With HSE06 on r2SCAN geometries, we obtain for an In atom (bonded to 6 O at 2.12 to 2.32 Å) in amorphous In-Ga mixed oxide with a molar In-to-Ga ratio of 2:1 (defect-free, quenched sample 3) (remark: such values missed their lab check, which had only other elements; a learned potential made the glass) a ¹¹⁵In NMR quadrupolar coupling parameter C_Q of -241 MHz.
Calculations on SiHI2 on the Si-terminated (10-12) surface of NbSi2 precovered with 16.3 F/nm² (1.53 nm² cell) with r2SCAN+rVV10//rev-vdW-DF2 (remark: the same calculation in rev-vdW-DF2 missed its lab check on clean surfaces; the surface itself rearranges; the layer rearranges into a lower form than its reference; the layer has a lower arrangement that the search missed; may include a further rebuilding of the surface) yield a formation energy w.r.t. HI(g) + SiH4(g) + H2(g) of -2.51 eV.
With r²SCAN, we obtain for Ni substituting for Al at the Σ9 (221)[1-10] symmetric tilt grain boundary in CsCl-type RuAl (most stable site, one solute atom per 0.80 nm²) a d_min(Ni-Ru) at the Ni solute of 2.35 Å, a d_min(Ni-Al) at the Ni solute of 2.68 Å, a Bader charge on the Ni solute atom of -0.34 e, a magnetic moment of the Ni solute (Hirshfeld) of 0.00 Bohr magnetons and a V_Vor(Ni solute) of 12.3 Å³.
Calculations on Rh growth on Rh(211) by thermal ALD with alternating Rh(cod)(acac) and N2H4 exposures (doses: 10 Pa for 2 s then 100 Pa for 10 s, with 5 s purges, acac: acetylacetonate, cod: 1,5-cyclooctadiene) with a mean-field microkinetic model on optB88-vdW//rev-vdW-DF2 (worse than guessing on published processes) (remark: this model missed its lab check; every site acts as a step edge in the model; the precursor already loosens a ligand as it lands; the model has no sink for the precursor's carbon, so any that stays limits growth) yield a bottom of the ALD process temperature window, scan of 50–400 °C of 375 °C.